Simulation summary

When CuAu2Sn4 (C2/m, no. 12) is calculated with r2SCAN meta-GGA, the unscreened intraband plasma energy is 6.61 eV, the lowest bare plasma energy over all polarisations is 6.19 eV, the lowest plasmon energy is 13.07 eV, the plasmonic FOM (−Re ε/Im ε) at 633 nm is 1.1, the solar absorptance α_s (opaque) is 23 % and the T_vis of a 10 nm film is 18 %.

When SrPt2In2 (P2_1/m, no. 11) is calculated with r2SCAN meta-GGA, the unscreened intraband plasma energy is 4.60 eV, the lowest bare plasma energy over all polarisations is 3.28 eV, the lowest plasmon energy is 10.87 eV, the plasmonic FOM (−Re ε/Im ε) at 633 nm is 0.68, the solar absorptance α_s (opaque) is 34 % and the T_vis of a 10 nm film is 32 %.

We ran r2SCAN meta-GGA on Sc2VNi9 (P4/mmm) and found that its unscreened intraband plasma energy is 2.66 eV, its lowest plasmon energy is 11.05 eV, its solar absorptance α_s (opaque) is 37 %, its T_vis of a 10 nm film is 10 %, its spectral width of the hyperbolic regime is 0.00 eV and its avg. Im ε_inter for λ from 800 to 2500 nm is 41.

When Y2AlSi3 (Fmmm, no. 69) is calculated with r2SCAN meta-GGA, the unscreened intraband plasma energy is 4.88 eV, the lowest bare plasma energy over all polarisations is 4.00 eV, the lowest plasmon energy is 15.45 eV, the plasmonic FOM (−Re ε/Im ε) at 633 nm is 0.40, the solar absorptance α_s (opaque) is 36 % and the T_vis of a 10 nm film is 22 %.

When Ba2Ag2In3 (C2/m, no. 12) is calculated with r2SCAN meta-GGA, the unscreened intraband plasma energy is 3.87 eV, the lowest bare plasma energy over all polarisations is 3.09 eV, the lowest plasmon energy is 9.14 eV, the plasmonic FOM (−Re ε/Im ε) at 633 nm is 0.37, the solar absorptance α_s (opaque) is 40 % and the T_vis of a 10 nm film is 31 %.

When La4RhAu3 (Pmm2) is calculated with r2SCAN meta-GGA, the unscreened intraband plasma energy is 3.65 eV, the lowest bare plasma energy over all polarisations is 2.71 eV, the lowest plasmon energy is 11.36 eV, the plasmonic FOM (−Re ε/Im ε) at 633 nm is 0.30, the solar absorptance α_s (opaque) is 42 % and the T_vis of a 10 nm film is 35 %.

When LaRuSbO (P4/nmm) is calculated with r2SCAN meta-GGA, the unscreened intraband plasma energy is 2.43 eV, the lowest bare plasma energy over all polarisations is 0.29 eV, the lowest plasmon energy is 8.28 eV, the solar absorptance α_s (opaque) is 59 %, the T_vis of a 10 nm film is 38 % and the spectral width of the hyperbolic regime is 0.19 eV.

We ran r2SCAN meta-GGA on ScMg2Sn3 (Cmmm, no. 65) and found that its unscreened intraband plasma energy is 6.16 eV, its lowest bare plasma energy over all polarisations is 5.13 eV, its lowest plasmon energy is 13.46 eV, its plasmonic FOM (−Re ε/Im ε) at 633 nm is 0.61, its solar absorptance α_s (opaque) is 30 % and its T_vis of a 10 nm film is 21 %.